At the PBE0-D3(BJ)//ωB97X-D3(BJ) level, the vapor-phase conversion of Ga(C2H5)3 and Ga(CH3)3 into Ga(C2H5)2(CH3) and Ga(C2H5)(CH3)2 by exchange of ligands (remark: not checked against measurements) shows a reaction enthalpy at 298 K of -0.5 kJ/mol.